First-principles data

formula & space group & system & theory & remark & result \\
\hline
Cu3Pt & R-3m & on the lattice of Cu3Ni & HSE12s & - & N(E) within ~0.2 eV of E$_F$ 0.274 states/eV per atom; mean magnitude of the group velocity on the Fermi surface 10.02 10⁵ m/s \\
MgCsAs & No. 12 & - & PBEsol & - & ΔH$_f$ -0.7 eV per atom \\
Mo2InGaO6 & Pm & - & HSE06 & - & maximum zone-centre phonon frequency ω$_{max}$ of the modelled cell 768.7 cm⁻¹; maximum spin magnetic moment on a single atom 1.315 μ_B \\
AlBiF$_6$ & No. 148 & at 8 GPa & r2SCAN & - & lowest Γ-point phonon frequency excluding acoustic modes (imaginary reported as negative) 99.41 cm⁻¹ \\
RbK5P2 & P3m1 & +1.5% biaxial strain in the (0001) plane, other dimensions held & r2SCAN & without LO-TO splitting & highest Γ-point phonon frequency 173 cm⁻¹ \\
AuNi$_2$Pt$_3$ & No. 123 & - & HSE06 & doubtful & cell volume per atom 14 Å^3/atom \\
Sn2Ge5Pb & R3m & - & r2SCAN & - & lowest Γ-point phonon frequency excluding acoustic modes (imaginary reported as negative) 29.20 cm⁻¹ \\
Na$_2$TeBr$_4$I$_2$ & No. 12 & - & SCAN & doubtful: it includes the strain energy of another functional's geometry & ΔH$_f$ -1.1 eV per atom \\
Y$_3$Si$_2$N$_3$O$_4$ & No. 119 & - & MACE-MPA-0 (machine-learned potential) & - & c$_{44}$ 145.1 GPa; VRH Poisson's ratio 0.242; v$_L$ (polycrystal) 8.277 km/s; aggregate shear-wave velocity V$_S$ 4.826 km/s; Debye temperature from elastic constants 722.6 K \\
SnCuMgLi & No. 216 & - & HSE06 & - & ΔH$_f$ -0.3 eV per atom \\
AgCdTi$_4$ & No. 123 & - & PBEsol & - & c$_{33}$ 162.1 GPa; c$_{44}$ 71.53 GPa; free-carrier plasma energy averaged over all directions 3.174 eV; Drude plasma frequency for light polarized in the basal plane 2.926 eV; Drude ħω_p (c-axis component) 3.621 eV; orientationally averaged ρλ figure of merit 17.69 10⁻¹⁶ Ω m² \\
CrPt5 & P4/mmm & - & PBEsol & - & N(E) within ~0.2 eV of E$_F$ 1.239 states/eV per atom; electron spin polarization in an energy window around E$_F$ 4.36 %; G$_H$ 99.11 GPa; aggregate Young's modulus Y (VRH) 266.5 GPa; c$_{11}$ 505.3 GPa; c$_{12}$ 150.8 GPa \\
ScCsO$_2$ & No. 129 & - & LAK & - & ΔH$_f$ -3.0 eV per atom \\
Rh$_3$Zn & No. 139 & - & r2SCAN & - & cell volume per atom 14 Å^3/atom \\
FrAuSe & Cmcm & - & PBEsol & - & lowest Γ-point phonon frequency excluding acoustic modes (imaginary reported as negative) 18.44 cm⁻¹ \\
GaBAs$_2$ & No. 160 & -0.5% biaxial strain parallel to (10$\bar{1}$0) & PET-OMat-S (machine-learned potential) & - & cell volume per atom 19 Å^3/atom \\